First-principles data

| Crystal | Symmetry | System | Method | Remark | Result |
|---|---|---|---|---|---|
| YZrHCl | R3m | - | DFT (r2SCAN) | - | lattice constant a 3.537 Å; lattice constant c 22.16 Å |
| Ca-Pt-In compound CaPtIn₅ | P4/mmm | Fe on the Pt site (FePt), 1 out of 4 | PBEsol+DMFT | - | largest lasting moment of a d shell in the paramagnet 1.567 μB; largest instantaneous moment of a d shell 2.188 μB |
| ScAl₅N₆ (scandium aluminum nitride) | P31m | - | optB88-vdW | - | calculated widest gap near the Fermi level 3.917 eV; calculated gap between filled and empty levels 3.917 eV |
| Ti-Co-Bi compound Ti₄CoBi₂ | I4/mcm | (101) face, t_film = 8.7 Å | DFT-LDA | - | density of states within about 0.2 eV of the Fermi level 1.256 states/eV per atom |
| Ba₄MnCuSi₆ (barium manganese copper silicide) | Fmm2 | - | DFT (r2SCAN) | not the ground state | net moment 0.4 μB/atom |
| Ga3Al3P5As | P2 | - | hybrid DFT (HSE06) | - | calculated widest gap near the Fermi level 2.146 eV; calculated gap between filled and empty levels 2.146 eV |
| Y-Rh compound YRh₇ | Fm3̄m | - | MN15-L | - | density of states within about 0.4 eV of the Fermi level 0.973 states/eV per atom |
| V-W-Rh compound V₂WRh | P4/mmm | (110) face, t_film = 4.3 Å | DFT (PBEsol) | - | work function 4.6 eV |
| Cs₂Cu₂SSe | Amm2 | (010) face, t_film = 10.7 Å | HSE12s | - | calculated band gap 2.1 eV |
| Cs₄RhO₄ (cesium rhodium oxide) | C2/m | (010) face, t_film = 9.9 Å | DFT (r2SCAN) | - | net moment 0.3 μB/atom |
| SnNi₂Se₃ (tin nickel selenide) | P3̄m1 | - | DFT (PBEsol) | - | elastic constant C33 83.66 GPa; elastic constant C44 31.49 GPa; Poisson's ratio (Hill average) 0.317; longitudinal speed of sound in a polycrystal 3.869 km/s; transverse speed of sound in a polycrystal 2.005 km/s; elastic Debye temperature 253.5 K |
| Zr₄InC₂S | P6̄m2 | (112̄0) face, t_film = 6.7 Å | DFT (PBEsol) | - | density of states within about 0.2 eV of the Fermi level 0.578 states/eV per atom |
| Cr-Mn-Ni compound CrMn₃Ni₂ | Amm2 | - | DFT (PBEsol) | - | volume 10 Å³/atom |
| Ni₅Si (nickel silicide) | C2/m | - | DFT (PBEsol) | - | net moment 0.0 μB/atom |
| In₅Ga₃N₈ (indium gallium nitride) | Pm | neutral In vacancy (VIn) (site 2 of 5), 32-atom host supercell, chemical potentials taken from the elemental phases | MACE-MPA-0 (machine-learned potential) | - | defect formation energy 4.8 eV |
| HgSbTeI | Cm | (010) surface, 10.6 Å film | HISS | - | calculated smallest direct gap 1.619 eV |
| chalcopyrite zinc tin diphosphide | I4̄2d | Nb on the Sn site (NbSn), 1 out of 8 | DFT (r2SCAN) | - | substitution energy 0.4 eV |
| Sc3Pd2In3 | P-62m | - | HISS | - | density of states within about 0.4 eV of the Fermi level 0.440 states/eV per atom |
| AgBr₃ (silver bromide) | R3̄m | (112̄0) face, t_film = 6.3 Å | SCAN+rVV10 | - | electron affinity 5.5 eV |
| Na2CdBr4 | Cmmm | neutral Cd interstitial, 28-atom cell, from the pure elements | BEEF-vdW | doubtful: it includes the strain energy of another functional's geometry | defect formation energy 1.3 eV |
| MgCdSSe | Pmc21 | (010) surface, 14.4 Å film | DFT (PBEsol) | - | ionization energy 6.1 eV |
| MoZnInF₆ (molybdenum zinc indium fluoride) | P312 | - | DFT (PBEsol) | - | lattice constant a 5.498 Å; lattice constant c 5.798 Å |
| Rb₂CdF₂Cl₂ | - | (100)-oriented slab, around 9 Å in thickness, indices relative to the ordered structure's axes, outermost Cd exchanged for Hg | HSE12s | - | calculated smallest direct gap 5.298 eV |
| K2NiF4-type calcium orthosilicate | - | W on the Ca site (WCa), 1 out of 10 | hybrid DFT (HSE06) | - | calculated widest gap near the Fermi level 2.759 eV; calculated gap between filled and empty levels 1.285 eV; net spin moment of the cell 2 μB; largest spin moment on one atom 1.500 μB |